- Ti₂PdPtZn₄ in P-4m2, #115: r²SCAN 3d orbital population per Ti atom (occupied states) 3.2, centroid of the occupied Ti 3d PDOS (EF = 0) -1.82 eV, 4d orbital population per Pd atom (occupied states) 9.3, centroid of the occupied Pd 4d PDOS (EF = 0) -3.68 eV, 5d orbital population per Pt atom (occupied states) 9.0, centroid of the occupied Pt 5d PDOS (EF = 0) -3.90 eV